1. cubic perovskite CsCaF3 in Pm-3m, +3% biaxial strain in the (001) plane: PBE total energy per atom referenced to zero strain 8.996 meV/atom, half-trace of the in-plane stress tensor (compression negative) 2.637 GPa
2. CoNi3Si4 in R3, -1% (0001) biaxial strain: MACE-MPA-0 (machine-learned potential) total energy per atom referenced to zero strain 2.221 meV/atom, half-trace of the in-plane stress tensor (compression negative) -3.278 GPa
3. ordered InP0.25As0.75 in Pmm2, +2.4% (001) biaxial strain: GFN1-xTB (tight binding) total energy per atom referenced to zero strain 4.707 meV/atom, half-trace of the in-plane stress tensor (compression negative) 1.152 GPa
4. AlAs6Ga4In in Cm, +3.6% (001) biaxial strain: PBE total energy per atom referenced to zero strain 24.89 meV/atom, half-trace of the in-plane stress tensor (compression negative) 4.121 GPa
5. In2GaPAs2 in P-4m2, +2% biaxial strain in the (001) plane, other dimensions held: PBEsol total energy per atom referenced to zero strain 7.989 meV/atom, half-trace of the in-plane stress tensor (compression negative) 2.507 GPa
6. ordered Si0.5Ge0.5O2 in Cmmm, uniaxially strained by +3% along [001]: PBE total energy per atom referenced to zero strain 10.62 meV/atom, uniaxial stress σ (positive in tension) 12.69 GPa
7. 2H delafossite copper(I) gallium oxide, -1% (0001) biaxial strain: PET-OMAD-S (machine-learned potential) total energy per atom referenced to zero strain 1.934 meV/atom, half-trace of the in-plane stress tensor (compression negative) -2.917 GPa
8. 4H-gallium monoselenide, +3% (0001) biaxial strain: MACE-MPA-0+D3(BJ) (machine-learned potential) total energy per atom referenced to zero strain 13.94 meV/atom, half-trace of the in-plane stress tensor (compression negative) 2.887 GPa
9. tetragonal platinous sulfide, (001)-plane biaxial strain: +1.5%, cell clamped out of plane: PBE total energy per atom referenced to zero strain 6.272 meV/atom, half-trace of the in-plane stress tensor (compression negative) 3.491 GPa
10. ordered Ga1.5Al0.5O3 in Cm, -0.75% (010) biaxial strain: PET-OMAD-S (machine-learned potential) total energy per atom referenced to zero strain 1.350 meV/atom, half-trace of the in-plane stress tensor (compression negative) -2.784 GPa
11. O6RuSr2Ti in P4/mmm, -1.5% (001) biaxial strain: PET-OMat-S (machine-learned potential) total energy per atom referenced to zero strain 5.508 meV/atom, half-trace of the in-plane stress tensor (compression negative) -4.868 GPa
12. W6Mo in R-3, +4.5% biaxial strain in the (0001) plane: GFN1-xTB (tight binding) total energy per atom referenced to zero strain 88.20 meV/atom, half-trace of the in-plane stress tensor (compression negative) 15.82 GPa